Calculations on the Ge₄Mo₃Y₂ (011) surface in P2₁/c with DFT-r2SCAN yield a surface energy γ of 1.6 J m⁻².

With DFT-r2SCAN, we obtain for the GeMgO₆Te (0001) surface in P312 a surface energy γ of 0.9 J m⁻².

Calculations on the ordered Tl₃Te₁.₅S₀.₅ (100) surface in C2/m with r²SCAN+rVV10 yield a surface energy γ of 0.3 J m⁻².

With r²SCAN+rVV10, we obtain for the (01-12) surface plane of Li₃AlH₆ (lithium hexahydroaluminate) in R-3 a surface energy γ of 0.6 J m⁻².

Calculations on the O₆RuSr₂Ta (100) surface in C2/m with DFT-r2SCAN yield a surface energy γ of 1.4 J m⁻².

With DFT-PBEsol, we obtain for the Co₂SiZn (110) surface in P4/mmm (spin-unpolarized) a surface energy γ of 2.2 J m⁻².

Calculations on the In₆KPt (100) surface in P4/mmm with DFT-r2SCAN yield a surface energy γ of 0.6 J m⁻².

Calculations on the (110) surface of Y3CoO6 in Cmc21 with DFT-r2SCAN yield a surface energy γ of 1.1 J m⁻².